| compound | symmetry | functional | r²SCAN energy gap without spin-orbit interaction [eV] | experiment |
|---|---|---|---|---|
| LiCuThS3 | Cmcm | r2SCAN meta-GGA | 2.01 | - |
| InRbS4Sc2 | P-6m2, #187 | r2SCAN meta-GGA | 1.39 | - |
| LuTa3O9 | Pnma | r2SCAN meta-GGA | 3.23 | - |
| Br6Fr2InTl | Fm-3m, #225 | r2SCAN meta-GGA | 1.96 | - |
| Rb2AuH | Cmcm | r2SCAN meta-GGA | 0.56 | - |
| Li3Ca2TaSe6 | C2/m | r2SCAN meta-GGA | 1.17 | - |
| Cs6Po2Se | Immm, #71 | r2SCAN meta-GGA | 1.94 | - |
| Zn2SiO4-III | Pnma | r2SCAN meta-GGA | 3.37 | Zn2SiO4 (willemite, R-3): band gap = 5.4 eV |
| Cs3H7Mg2 | I4/mmm, #139 | r2SCAN meta-GGA | 3.44 | - |
| BiCl6CsNa2 | R3, #146 | r2SCAN meta-GGA | 4.44 | - |
| ClNRa2 | R-3m, #166 | r2SCAN meta-GGA | 1.17 | - |
| Cs2F6HgSr | Fm-3m, #225 | r2SCAN meta-GGA | 3.99 | - |